We ran a mean-field microkinetic model on rev-vdW-DF2 (worse than guessing on published processes) on thermal ALD of W on W(110) using W(CH₃)₆ and H₂O₂ (doses: 10 Pa for 2 s then 100 Pa for 10 s, with 5 s purges) (remark: this model missed its lab check; the model has no sink for the precursor's carbon, so any that stays limits growth; saturation is unsure, as dense layers rebuild the surface; self-limited growth, with solid W17O47 favoured) and found that its net W gain per ALD cycle at a substrate temperature of 100 °C is 2.2 atoms/nm².

When BAs (F-43m, no. 216) (under a constant hydrostatic tension of 2 GPa, in shear on (111) along [11-2], other stresses relaxed, stress and strain counted from the hydrostatic state) is calculated with DFT (r2SCAN), the relative volume change at 1.4% shear strain is 0.0 %, the relative volume change at 3.5% shear strain is 0.0 %, the relative volume change at 7% shear strain is 0.0 %, the relative volume change at 10.5% shear strain is 0.1 %, the relative volume change at 14% shear strain is 0.1 % and the relative volume change at 17.5% shear strain is 0.1 %.

When a near-interface V_Si at SiO₂/4H-SiC(11-20) (2.3 Å into the 4H-SiC from interface 1, at a site bonded to 4 C, Fermi level at the VBM of 4H-SiC, against Si) is calculated with hybrid DFT (HSE06) (remark: one site in one model; not checked against measurements), the formation energy (q = -2) is 12.05 eV and the formation energy (q = -3) is 15.15 eV.

We ran DFT (r2SCAN) on a Ga atom (bonded to 3 O; to 4 O without the defect; 2.36 Å from the defect) at an O vacancy holding one H (charge +1; as H on metal; the missing O was bonded to 1 In and 2 Ga; nearest metals Ga at 1.9 Å, In at 2.1 Å, Ga at 2.4 Å, Zn at 2.8 Å and In at 3.6 Å) in amorphous In-Ga-Zn oxide (In:Ga:Zn = 1:2:1) (remark: such values missed their lab check; a learned potential made the glass) and found that its ⁷¹Ga C_Q is 64.1 MHz and its electric field gradient asymmetry parameter is 0.20.